| formula | space group | case | theory | remark | result |
|---|---|---|---|---|---|
| quartz (SiO2) | P3_221, #154 | F(O)–Hf(Si) complex, charge state 0, total spin 1/2, approximate point group C1 | r2SCAN on HSE06 geometries | this charge is never the stable one | total fluorine spin population 0.13 electrons; total hafnium spin population 0.15 electrons; total oxygen spin population 0.24 electrons; total silicon spin population 0.48 electrons |
| ferroelectric orthorhombic HfO2 | - | F(O)–Ti(Hf) complex, defect charge -1, spin quantum number 1, O lattice site coordinated to 3 Hf, ⟨d⟩ = 2.10 Å, point symmetry approx. C1 | DD-PBE0 on HSE06 geometries | the electron may be partly the host's own | total fluorine spin population 0.04 electrons; total hafnium spin population 0.08 electrons; total oxygen spin population 0.23 electrons; total titanium spin population 1.66 electrons |
| hexagonal La2O3 | P-3m1, #164 | F(O)–Ge(La) complex, q = -1, S = 1/2, 4-fold coordinated O site with a mean La–O distance of 2.39 Å, approximate C1 symmetry | HSE06 | this charge is never the stable one | total fluorine spin population 0.01 electrons; total germanium spin population 0.50 electrons; total lanthanum spin population 0.15 electrons; total oxygen spin population 0.34 electrons |
| MgO | - | F(O)–Ti(Mg) complex, charge +1, spin 1, about C4v symmetry | r2SCAN on HSE06 geometries | - | total fluorine spin population 0.06 electrons; total magnesium spin population 0.05 electrons; total oxygen spin population 0.22 electrons; total titanium spin population 1.67 electrons |
| beta-Ga2O3 | - | F(O)–Li(Ga) complex, charge state +2, S = 3/2, at the Ga site coordinated by 4 O (average distance 1.84 Å) and the O site coordinated by 4 Ga (average distance 2.01 Å), approximately Cs symmetry | DD-PBE0 on HSE06 geometries | the ground state is unsure | total fluorine spin population 0.00 electrons; total gallium spin population -0.06 electrons; total lithium spin population -0.01 electrons; total oxygen spin population 3.06 electrons |
| cubic Y2O3 | Ia-3 | F on O's site next to N on O's site, charge +1, spin 1/2, about C1 symmetry | HSE06 | - | total fluorine spin population 0.00 electrons; total nitrogen spin population 0.86 electrons; total oxygen spin population 0.11 electrons; total yttrium spin population 0.03 electrons |
| GaN | - | Zn(Ga)–F(i) complex, -1 charge state, S = 1/2, symmetry close to Cs | DD-PBE0 on HSE06 geometries | - | total fluorine spin population 0.07 electrons; total gallium spin population -0.01 electrons; total nitrogen spin population 0.93 electrons; total zinc spin population 0.00 electrons |